First-principles data

wurtzite GaN in #186, Sc_Ga center, neutral / r2SCAN / radial distance R of the 3 nearest N atoms from Sc: 2.06 Å / Sc–N stretching force constant for the 3 nearest N neighbors: 10.1 eV/Å² / Sc–N distance (4th nearest N atom): 2.08 Å / Sc–N stretching force constant for the 4th nearest N atom: 9.1 eV/Å²